We ran PET-OMat-S (machine-learned potential) on Sc2Ag3 in I4/mmm, no. 139 (under 10 GPa pressure) (remark: without LO-TO splitting) and found that its ω_max(Γ) is 247 cm⁻¹.
We ran PET-OMat-S (machine-learned potential) on TaAuAg in P4/nmm, no. 129 and found that its volume per atom is 18 Å³ per atom.
When Mg4STe2Se in Pm, no. 6 is calculated with vdW-DF-C09, the frequency of the highest optical mode at Γ in the computed cell is 327.6 cm⁻¹.
We ran AM05 on ScTeSe in Cm, no. 8 and found that its D(E) averaged from about 0.2 eV below to about 0.2 eV above EF is 0.352 states/eV per atom.
We ran HSE06 on ScPdAg4 in F-43m and found that its volume per atom is 18 Å³ per atom.
We ran r²SCAN+rVV10 on CdHgSb4S8 in C2/m, no. 12 and found that its ΔEf is -0.4 eV/atom.
We ran HSE06 on tetragonal PtS ((110) in-plane biaxial strain of -1.6%) and found that its (110) out-of-plane strain is 2.629 %.
When HfNbWAl9 in Fmm2, no. 42 is calculated with HSE06, the D(E) averaged from about 0.4 eV below to about 0.4 eV above EF is 0.143 states/eV per atom.